First-principles data

Formula & Space group & Case & Method & Remark & Result \\
\hline
W & Pm-3n & interstitial H, another low site, H next to 4 W, 1.75 Å from the nearest ideal W site & r2SCAN meta-GGA & - & lowest of the three local vibrational mode energies of H (host atoms fixed) 148 meV; energy quantum of the second-highest of the three localised hydrogen vibrations with the host held fixed 185 meV; ħω_max of the three H modes (fixed host) 198 meV \\
the gas-phase dissociative electron attachment e⁻ + MgCpH → MgCp + H⁻ & - & - & ωB97M-V//ωB97X-D3(BJ) & not checked against measurements & thermochemical threshold at 0 K 2.39 eV \\
a free-standing (011) film of 8 cation layers cut from polar orthorhombic (Pca21) HfO2 & - & polar axis c, with 2 × (OH⁻ added on the positive face and H⁺ added on the negative face) per 37 Å² cell & HSE06 on r2SCAN+rVV10 geometries & not checked against measurements; it may have no barrier to the lower form; sensitive to the arrangement of H; only metastable & ΔE$_{vac}$ (P+ surface minus P− surface) 0.75 eV \\
wurtzite ZnO & P63mc & Pd on Zn's site, net spin 3 μB at charge +1 and 2 μB at charge 0 & HSE06 + one-dimensional multiphonon theory & from an extrapolated curve; other routes probably dominate; such values missed their lab check badly, and real capture can be far faster & electron capture cross section by direct multiphonon emission at 300 K for the defect in charge state +1 7.7e-18 cm²; electron capture cross section by direct multiphonon emission at 150 K for the defect in charge state +1 5.8e-18 cm²; electron capture cross section by direct multiphonon emission at 450 K for the defect in charge state +1 1e-17 cm²; nonradiative electron capture coefficient at 300 K, direct multiphonon emission, for a center initially in charge state +1 1.8e-10 cm³/s; apparent activation energy for thermally activated electron capture, from σ$_n$(T) near 300 K, capture at charge +1 0.02 eV \\